First-principles data

HSE06 hybrid DFT predicts that a sheet of Fe2SbPSe6 has a net spin moment of 0.20 Bohr magnetons per atom.
r2SCAN meta-GGA predicts that Mn3PdO7 (P2_1/m, monoclinic) has a net spin moment of 0.86 Bohr magnetons per atom.
DFT (PBEsol) predicts that Ga2FeNiSm (I-4m2, tetragonal) (lattice parameters set to SmNiFeSn2 values) has a net spin moment of 1.58 Bohr magnetons per atom.
DFT (PBE) gives Pd2EuGe2 (P4/nmm, tetragonal) a net spin moment of 1.38 Bohr magnetons per atom.
WC predicts that MnZnSeTe (R-3m, rhombohedral) (ferromagnetic configuration) has a net spin moment of 0.91 Bohr magnetons per atom.
DFT (PBE) predicts that anatase VO2 (I4_1/amd, tetragonal) (lattice parameters set to TiO2 values) has a net spin moment of 0.33 Bohr magnetons per atom.
DFT (PBE) predicts that Ni6MnS8 (Fm-3m) has a net spin moment of 0.18 Bohr magnetons per atom.
DFT (PBE) gives Ir3Fe (Pm-3m, cubic) (remark: not the ground state) a net spin moment of 0.79 Bohr magnetons per atom.
DFT-LDA gives Ti3NbSe8 (P-4m2, tetragonal) (under 1 GPa) a net spin moment of 0.07 Bohr magnetons per atom.
WC gives CuAg2Co3 (P3m1, trigonal) a net spin moment of 0.81 Bohr magnetons per atom.
DFT (PBEsol) gives half-Heusler BiNiGd a net spin moment of 2.33 Bohr magnetons per atom.
PBE+U predicts that RhMnBa3O6 (C2/c, monoclinic) has a net spin moment of 0.00 Bohr magnetons per atom.
SCAN gives OsMnTi2 (Fm-3m, cubic) (under 6 GPa) a net spin moment of 0.12 Bohr magnetons per atom.
DFT (PBE) gives Cr3NbC4 (Pmmm, orthorhombic) a net spin moment of 0.55 Bohr magnetons per atom.
DFT (PBEsol) predicts that NiPd2CoFe2 (Amm2, orthorhombic) (+3% axial strain along [010] at fixed cross-section) has a net spin moment of 1.51 Bohr magnetons per atom.
DFT (PBE) predicts that AlMn3 (I4/mmm, tetragonal) has a net spin moment of 0.36 Bohr magnetons per atom.